First-principles data

According to r2SCAN meta-GGA, BaGaF₅ (space group P2₁2₁2₁) has a shear elastic modulus of 26 GPa and an elastic modulus of 66 GPa.

According to r2SCAN+rVV10, In₅SnSb₃Te (space group C222₁) has a shear elastic modulus of 20 GPa and an elastic modulus of 52 GPa.

According to r2SCAN meta-GGA, ordered Hf₀.₃₇₅Zr₀.₆₂₅N (space group P3̄m1) has a shear elastic modulus of 185 GPa and an elastic modulus of 450 GPa.

At the r2SCAN meta-GGA level, LiCa₃OsO₆ (space group R3̄c) shows a shear elastic modulus of 62 GPa and an elastic modulus of 157 GPa.